{"formula": "non-crystalline Ga-Zn oxide of metal composition Ga:Zn = 2:1", "case": "Ga atom (bonded to 5 O; 3.59 Å from the defect) at an O vacancy holding one H (charge -1; as H on metal; the missing O was bonded to 2 Ga and 1 Zn; nearest metals Ga at 1.6 Å, Zn at 1.8 Å, Ga at 3.1 Å, Zn at 3.4 Å and Ga at 3.5 Å)", "xc": "r²SCAN", "remark": "not checked against measurements; a learned potential made the glass; metals trap two of the electrons; without the cell's charged background, about 0.2 eV higher per unit of positive charge; with the core hole its sign may differ", "Ga 1s BE shift (initial state only) vs. mean Ga BE of the defect-free film [eV]": -0.08, "initial-state Ga 1s core-level shift (CLS) from the same atom's binding energy in the pristine structure [eV]": -0.05}
{"formula": "cubic Mo (molybdenum)", "sg": "Im-3m", "case": "cleavage fracture on a (100) plane decorated with In_Mo substitutional defects, 2.52 In atoms/nm² (1 per 4 primitive surface cells), charge-neutral supercell, cleaved between atomic layers 1.58 Å apart", "xc": "PBEsol on rescaled r²SCAN geometries", "remark": "not checked against measurements; may be of another magnetic state", "change in rigid work of separation per In atom relative to the pure crystal [eV]": -2.72, "peak cohesive stress in unrelaxed cleavage, approximated by the stress at r2SCAN's peak-stress opening [GPa]": 37.0, "relative change in cohesive strength vs. the pure crystal (estimated at the r2SCAN peak-stress separation) [%]": -12.4}
{"formula": "β-Si3N4(0001) with 6.0 NH2 and 6.0 NH per nm²", "case": "band of the antisymmetric N-H stretch of NH2 bonded to Si (one mode per cell) at the reacting site before the step N-HfCl3* + N2H4 → N-HfCl2(NHNH2)* + HCl (earlier: HfCl4 binds at N-H and loses Cl as HCl), 1.5 nm² cell", "xc": "GGA-PBEsol", "remark": "not checked against measurements; rough, from few k-points", "I_IR per cell (in-plane, x + y) [km/mol]": 31}
{"formula": "the aqueous cleavage of the Si-O bond of Si(OH)3-OH by F⁻", "case": "6 further explicit waters, etchant at 1 mol/L, an alternative to the lowest path found, associative path", "xc": "PBE0-D3(BJ)/SMD//B3LYP-D4", "remark": "this method missed its lab check", "overall free-energy barrier ΔG‡ (25 °C, largest climb from the reactants or any earlier minimum) [kJ mol⁻¹]": 70.3}
{"formula": "0.25 ML O(fcc)/Ir(111)-(2×2)", "case": "C atom (in C4H11NSi; bonded to 2 H, N and C; one of 2 alike) of reacted SiH3(NEt2) (split into C4H11NSi (on Ir and O), OH (with O from the slab, with no bond to the surface) and H (on Ir)), surface concentration Γ = 0.98 nm⁻²", "xc": "r²SCAN+rVV10", "remark": "other products may be lower", "bond length d(C-H) [Å]": 1.09, "bond length d(C-N) [Å]": 1.50, "carbon–carbon bond length [Å]": 1.52, "Δz above the uppermost heavy atom of the adsorbate-free surface [Å]": 1.8}
{"formula": "diamond cubic Si", "sg": "Fd-3m", "case": "Al on Si's site next to interstitial Fe, net spin 4 μB at charge +1 and 3 μB at charge 0", "xc": "r²SCAN", "remark": "one charge would lose its carrier to a band; such values missed their lab check", "relaxation energy in charge state +1, from the equilibrium geometry of charge state 0 [eV]": 0.07, "Huang–Rhys factor in charge state +1, starting from the geometry of charge state 0": 4.0, "ħΩ (charge +1, +1/0 configuration coordinate) [meV]": 17, "relaxation energy in charge state 0, from the equilibrium geometry of charge state +1 [eV]": 0.09, "Huang–Rhys factor in charge state 0, starting from the geometry of charge state +1": 5.4, "ħΩ (charge 0, +1/0 configuration coordinate) [meV]": 17}
{"formula": "Si3H8* on CoSi2(111) (Si-terminated) with 5.4 Co per nm² pre-adsorbed", "case": "in-plane cell area 1.12 nm²", "xc": "rev-vdW-DF2", "remark": "this method missed its lab check on clean surfaces; a pose with a barely broken bond is lower; an adsorbed state may be short-lived; it may split as it lands; it binds differently on the clean surface", "adsorption energy difference from the bare surface (positive if weaker) [eV]": -2.56}
{"formula": "amorphous Ga-Zn oxide (Ga:Zn = 5:1)", "case": "Ga atom (with a share of the trapped electrons; neighbours O at 1.87, 1.90 and 1.91 Å; nearest metal Ga at 2.65 Å; 1.56 Å from the defect) at an O vacancy (charge 0; the missing O was bonded to 3 Ga; nearest metals Ga at 1.5 Å, Ga at 1.6 Å, Ga at 2.2 Å, Ga at 3.1 Å and Zn at 3.5 Å)", "xc": "LAK ΔSCF on r²SCAN geometries", "remark": "not checked against measurements; a learned potential made the glass", "XPS chemical shift ΔE_b of the Ga 2p level relative to its mean in the defect-free film [eV]": -1.02}
{"formula": "interstitial O in amorphous In-Ga-Zn oxide (In:Ga:Zn = 1:1:4)", "case": "at a site where it rests at charge 0 as a peroxide ion, with O bonded to Zn at 2.00 Å, In at 2.20 Å, and O bonded to Zn at 1.97 Å, Zn at 1.99 Å, Fermi level at the conduction band minimum, against ½O2", "xc": "HSE06 (relaxed in HSE06)", "remark": "a learned potential made the glass; not checked against measurements, and a related check on crystals missed; one site in one model; includes a lasting rearrangement of the glass", "formation energy of the defect in the -2 charge state [eV]": -1.30}
{"formula": "the aqueous oxidation of the Si-Si bond of SiH(OH)-Si on an edge of a ten-atom cage cut from silicon and capped with H, as on a (100) face (a cluster model of silicon) by peracetic acid with HF", "case": "3 further explicit waters, etchant at 1 mol/L, its parts already together, multistep oxidation", "xc": "LC-ωPBE-D3(BJ)/SMD//B3LYP-D4", "remark": "this method missed its lab check", "overall free-energy barrier ΔG‡ (25 °C, largest climb from the reactants or any earlier minimum) [kJ mol⁻¹]": 84.7, "per-bond log10 TST rate (rate in s⁻¹) for 1 M preassociated etchant at T = 25 °C": -2.0}
{"formula": "unsupported (100)-oriented slab of 6 cation layers from the P42/mnm body-centred tetragonal polymorph of AlN", "case": "Miller indices referred to a 5.3 × 5.3 × 3.1 Å cell, 2×1 surface cell, 2 HF adsorbed per 33 Å² cell on each surface", "xc": "one-shot HSE06 on r²SCAN+rVV10 orbitals and geometries", "remark": "not checked against measurements; sensitive to the arrangement of H; the k-mesh can miss a band edge", "ionization energy averaged over both surfaces [eV]": 9.25, "E_ea averaged over the two sides [eV]": 3.77, "calculated band gap E_g (counting any surface states) [eV]": 5.48}
{"formula": "initially clean amorphous InGaZnO4 after adsorption of 3.4 HCl/nm²", "case": "surface area of 1.16 nm² per cell", "xc": "r²SCAN+rVV10", "remark": "a rebuilt layer, which a real surface needn't reach; one patch of a glass that a learned potential made", "mean Bader charge before modification of surface In bonded to 1 Cl of the added atoms [e]": 1.84, "q_In from Bader analysis, averaged over surface In with 1 bonded added Cl, after modification [e]": 1.92, "average backbond length to O before the modification for surface In bound to 1 of the added Cl (intact backbonds only) [Å]": 2.086, "post-modification average In–O back-bond distance (unbroken bonds) at surface In sites with 1 added Cl [Å]": 2.135}
{"formula": "OH-terminated α-cristobalite SiO2(101) bearing 4.9 single Si–OH groups per square nanometer", "case": "Cl atom (bonded to In; accepting 2 H bonds from O) of intact adsorbed InMe2Cl, surface concentration Γ = 0.61 nm⁻²", "xc": "PBEsol ΔSCF on r²SCAN+rVV10 geometries", "remark": "its lab check passed, but had no case like this", "E_B(Cl 2p3/2) (adsorbate-free surface E_vac = 0, calibrated to one experimental line) [eV]": 204.10}
{"formula": "GaAs (gallium arsenide)", "case": "hydrogen interstitial adjacent to a silicon-for-gallium substitution (H_i–Si_Ga), charge +1, spin 1/2, about C3v symmetry, nucleus: Ga with 4 As at 2.44 to 2.46 Å, 5.88 Å from the atom with the most spin, mean of 3 alike", "xc": "HSE", "remark": "this charge is never the stable one", "spin density integrated over the atom's Voronoi cell [electrons]": 0.012, "l = 0 projected spin population in the atom's PAW sphere [electrons]": 0.003, "p contribution to the site's PAW-sphere spin magnetisation [electrons]": 0.008, "integrated d spin density inside the atomic PAW sphere [electrons]": 0.001}
{"formula": "the reaction Al(C2H5)3* → Al(C2H5)2* + C2H5* on Al-terminated Al3Ti(110) precovered with 5.0 C2H5 per nm²", "case": "1.4 nm² cell", "xc": "harmonic transition-state theory on r²SCAN+rVV10//rev-vdW-DF2", "remark": "the same calculation in rev-vdW-DF2 missed its lab check on clean surfaces' barriers; it may split as it lands; the layer rearranges into a higher form than its reference, and a lower one may exist; may be too fast, as any rise to the separated fragments isn't counted; further bonds break past the saddle", "log10 of the forward rate constant in s⁻¹ at 200 °C": -1.2, "log10 of the forward rate constant in s⁻¹ at 300 °C": 0.5, "log10 of the forward rate constant in s⁻¹ at 400 °C": 1.7}
{"formula": "GaN(0001), with OH on three in four of the top Ga atoms and H2O on the rest", "case": "reaction O-H* + ZnEt2 → O-ZnEt* + C2H6 (first ligand exchange), 1.05 nm² cell", "xc": "r²SCAN+rVV10", "remark": "not checked against measurements; other bonds change too; the polar slab has an unscreened field", "overall reaction energy, from separated reactants to separated products [eV]": -2.45, "reaction energy excluding product desorption (separated reactants to adsorbed products) [eV]": -2.69, "desorption energy of the gaseous product [eV]": 0.24}
{"formula": "hexagonal Pd2Si (palladium silicide)", "sg": "P-62m", "case": "carbon interstitial (C_i), in 1 bar CH4 + 1 bar H2, provided no compound precipitates", "xc": "r²SCAN", "remark": "not checked against measurements", "common logarithm of the equilibrium C-to-host atom ratio in solid solution at 100 °C": -41.7, "common logarithm of the equilibrium C-to-host atom ratio in solid solution at 400 °C": -21.0, "common logarithm of the equilibrium C-to-host atom ratio in solid solution at 800 °C": -11.1}
{"formula": "shorted MIM capacitor with a wurtzite Al0.67Sc0.33N(0001) dielectric and Mo(110) electrodes", "case": "8 cation planes thick, ordered alloy with zigzag chains of the rarer cation, at -2% biaxial strain, bcc Mo strained to fit the film, abrupt single-domain model", "xc": "HSE06 band edges on the r²SCAN+rVV10 line-up", "remark": "this method missed its lab check; the electrode is strained by up to 6.3%", "Φ_n (P pointing away from the interface) [eV]": 1.43, "electron barrier Φ_e at the interface with positive bound polarization charge [eV]": 2.08, "Schottky barrier for holes Φ_Bp (P away from the contact) [eV]": 3.11, "hole SBH at the interface on the head side of the polarization vector [eV]": 2.46}
{"formula": "1st TS of Zn-S scission in ZnS wet etching (etchant HF, water solvent, cluster model Zn(OH)(H2O)2-SH)", "case": "3 further explicit waters, etchant at 1 mol/L, a path on which the metal first binds the new group; at this point: Zn-F forms", "xc": "ωB97M-V/SMD//B3LYP-D4", "Wiberg bond index of the Zn–S bond to the leaving group": 0.32, "IAO charge on the central Zn atom [e]": 1.49, "IAO atomic charge on the departing S atom [e]": -0.86, "Zn-F WBO (bond being formed)": 0.06}
{"formula": "transfer of one hydrogen atom from SiH2I2* to the surface, leaving SiHI2*, on NiSi(111) (Ni/Si-terminated, 2.6 preadsorbed PF3/nm²)", "case": "in-plane cell area 1.16 nm²", "xc": "RPBE//rev-vdW-DF2", "remark": "the barrier may be too high, as the path starts above the reactants' lowest state; the layer rearranges into a higher form than its reference, and a lower one may exist; any barrier to entering the layer is left out", "transition-state energy relative to the gas-phase reactant [eV]": 1.46}
{"formula": "gaseous Mo(SiH3O)2(acac)2", "case": "acac: acetylacetonate", "xc": "PW6B95-D3(BJ)//ωB97X-D3(BJ)", "remark": "the singlet is spin-contaminated, so the true gap may be twice this", "singlet–triplet splitting E(S) − E(T) [kJ mol⁻¹]": 31.1}
{"formula": "α-aluminum oxide", "sg": "R-3c", "case": "carbon-for-oxygen substitution adjacent to a carbon-for-oxygen substitution (C_O–C_O), charge 0, spin 1, about C1 symmetry, nucleus: Al with 5 O at 1.86 to 2.02 Å and 1 C at 2.05 Å, 2.95 Å from the atom with the most spin", "xc": "PBEsol on HSE06 geometries", "remark": "the isotropic part lacks core polarization", "isotropic hyperfine parameter a for ²⁷Al [MHz]": 95.9, "²⁷Al anisotropic hyperfine constant b (A∥ = a + 2b) [MHz]": 6.09}
{"formula": "the reaction Al(N(CH3)3)* → Al* + N(CH3)3* on Rh(111) precovered with 9.9 AlCl per nm²", "case": "1.01 nm² cell", "xc": "harmonic transition-state theory on rev-vdW-DF2", "remark": "this method missed its lab check on clean surfaces' barriers; the surface itself rearranges; the layer rearranges into a higher form than its reference, and a lower one may exist; an adsorbed state may be short-lived; the saddle has no imaginary mode on a rigid slab", "log10 of the forward rate constant in s⁻¹ at 200 °C": 7.8, "log10 of the forward rate constant in s⁻¹ at 300 °C": 8.8, "log10 of the forward rate constant in s⁻¹ at 400 °C": 9.5}
{"formula": "arsenic dangling bond backed by two gallium atoms in the vicinity of the interface of Al2O3 with arsenic-terminated GaAs(001)", "case": "0.7 Å into the GaAs from interface 1, the upper As-terminated (001) face of GaAs against Al2O3, total charge 0, reaction: among the atoms of As-H + HF, a step that breaks As-H and F-H and forms As-As and H-H", "xc": "HISS", "remark": "one path at one site in one model; a more direct path may be much lower; a doubtful saddle; no saddle lies above both ends; not checked against measurements", "E_a,rev [eV]": 1.41}